Calculated properties

Q: What does hybrid DFT (HSE06) give for carbon incorporated on the boron sublattice adjacent to carbon incorporated on the nitrogen sublattice in hexagonal boron nitride (at the measured lattice, charge -1, spin 1/2, about C2v symmetry, nucleus: B with 3 N at 1.44 to 1.46 Å, 4.35 Å from the atom with the most spin) (remark: in a test radical the isotropic part was over 25% off the all-electron value)?
A: The ¹¹B isotropic HFCC is 1.78 MHz and the A_dip(¹¹B) (A∥ = A_iso + 2A_dip) is 1.05 MHz.